Computed values

When a surface O atom (bonded to Si, and to Zn of the adsorbate; 0.3 Å below the adsorbate-free surface's top heavy atom) beside the adsorbed product of the step Zn-O-H* + HfCl4 → Zn-O-HfCl3* + HCl (earlier: ZnMe2 binds at O-H and loses Me as CH4, then H2O replaces the grafted group's Me with OH, releasing CH4) on α-cristobalite SiO2(101) surface with 4.9 single silanol groups per nm² (coverage = 0.61/nm2) is calculated with r²SCAN on r²SCAN+rVV10 geometries (remark: the product may have lower forms), the ground-state partial charge on O from Bader analysis is -1.46 e and the Bader charge on O in the core-hole state, including the charge of the hole is -0.82 e.
We ran r2SCAN on the H-In pair (H(i)–In(Hf)) in monoclinic hafnium oxide (P21/c, No. 14) (charge state 0) and found that its net atomic charge from Bader analysis for one O atom 1.1 Å from the center of the defect is -1.32 e, its net atomic charge from Bader analysis for one O atom 2.1 Å from the center of the defect is -1.29 e, its ⟨q_Bader⟩ over 2 O atoms at 2.2 Å from the defect centre is -1.35 e, its net atomic charge from Bader analysis for one O atom 2.7 Å from the center of the defect is -1.28 e, its net atomic charge from Bader analysis for one Hf atom 2.9 Å from the center of the defect is 2.64 e and its ⟨q_Bader⟩ over 2 O atoms at 3.1 Å from the defect centre is -1.36 e.